Calculated properties

Pd₃SnSe₅ (R3) by optB88-vdW → electronic DOS in a window of about ±0.2 eV centered on the Fermi energy 0.390 states/eV per atom
BeMg4Se3Te2 (Imm2) by HSE06 (remark: doubtful: it includes the strain energy of another functional's geometry) → ΔE_f -1.10 eV atom⁻¹
Ag₂Cu (P6₃/mmc), using the Pt₂Cu cell parameters by LDA+SOC → calculated band gap 0.00 eV
Ga₃PN₂ (Cmc2₁), using the Ga₃AsN₂ cell parameters by HSE06 (remark: without LO-TO splitting) → highest-frequency Γ mode without LO–TO splitting 599 cm-1
Cs₂SnP₂ (Ibam) by PBEsol → bulk elastic modulus 19 GPa
Ga₃N₂As (P3m1), -1% (10-10) biaxial strain by PET-MAD-S 1.6 (machine-learned potential) → average volume per atom 14.4 A^3/atom
BaSrPd2P2 (P-3m1) by LDA → electronic DOS in a window of about ±0.2 eV centered on the Fermi energy 0.637 states/eV per atom
BiInO₃ (R3c) by r2SCAN → bulk elastic modulus 96 GPa
GaBNSb (P3m1), +1.2% (0001) biaxial strain by LDA → average volume per atom 14.9 A^3/atom
Ga4Si3GeTe4 (Cm) by rVV10 (remark: doubtful: the gap is so narrow that the bands may be inverted) → hole effective mass (harmonic mean over directions) 0.134 mₑ
Sr₂Sb₂O₂S₃ (C2/m), +2.4% (001) biaxial strain by PBEsol → strain energy per atom 8.010 meV atom⁻¹, mean in-plane stress σ_∥ (positive = tensile) 2.392 GPa
Au₃TaSeTe₃ (R3m) by r2SCAN → volumetric mass density 8.457 g/cm3, ⟨d_NN⟩ 2.616 Å, unit cell dimension a 8.716 Å, c-axis lattice parameter 11.04 Å, mean distance d_avg of the 10 nearest atoms from the Ta site 2.935 Å
Be₄IrAl (F-43m) by SevenNet-0+D3(BJ) (machine-learned potential) → average volume per atom 9.3 A^3/atom
BaMgAu (P-6m2) by BLYP → electronic DOS in a window of about ±0.2 eV centered on the Fermi energy 0.647 states/eV per atom, mean carrier speed at the Fermi energy 5.303 10⁵ m/s
BiTe2 (C2/m) by LAK (remark: doubtful: it includes the strain energy of another functional's geometry) → ΔE_f -0.07 eV atom⁻¹
RbInGeBr₆ (P312) by PET-OMat-S (machine-learned potential) → ΔE_f -1.12 eV atom⁻¹
CsRbTe (P4/nmm) by TASK → effective mass of electrons 0.39 mₑ
Ti₇AlN₂ (Fm-3m) by PBEsol → electronic DOS in a window of about ±0.2 eV centered on the Fermi energy 0.994 states/eV per atom, Hill shear modulus 82.62 GPa, E_Hill 214.0 GPa, elastic tensor component C11 284.8 GPa, elastic tensor component C12 118.4 GPa, elastic tensor component C44 82.26 GPa
MgScPtAg (F-43m) by r2SCAN (remark: without LO-TO splitting) → highest-frequency Γ mode without LO–TO splitting 267 cm-1
BaPt2Ni (R-3m), on the lattice of BaIr2Ni by r2SCAN → ⟨d_NN⟩ 2.686 Å, mean distance d_avg of the 6 nearest atoms from the Pt site 2.559 Å
Mg₄SnS₅ (Immm) by optB88-vdW → average volume per atom 19.8 A^3/atom
Rh₃Ir (Pm-3m), under uniaxial strain of +3% in the [001] direction by GAM → softest optical mode frequency at q = 0 (negative if unstable) 155.9 cm-1
La2GaAl2Ge (P-6m2), -0.5% biaxial strain in the (0001) plane by HSE06 → average volume per atom 23.8 A^3/atom
Ti₂ZrMoN₄ (P-6m2) by PBEsol (remark: doubtful) → bulk resistivity at room temperature 103.2 μΩ-cm